B2 CoGa (Pm-3m), at 10 GPa | DFT (r2SCAN) | length of lattice vector a: 2.802 Å | density: 9.710 g cm⁻³ | average nearest-neighbor distance ⟨dNN⟩: 2.427 Å | shortest Ga–neighbor distance in the first coordination shell: 2.427 Å | maximum first-shell Ga–neighbour separation r_max: 2.427 Å | ΔV/V0: -4.367 % [measured: CoGa (CsCl type, Pm-3m) at ambient pressure: a = 2.882 Å]